According to r2SCAN+rVV10, BaBeS2 (P21/c) has a magnetic moment of 0.0 μ_B/atom.

At the r2SCAN level, U<sub>3</sub>Fe<sub>2</sub>Si<sub>7</sub> (Cmmm, orthorhombic) shows a largest local moment of 2.19 μB and a magnitude of the spin polarisation of the Fermi-level density of states of 20 %.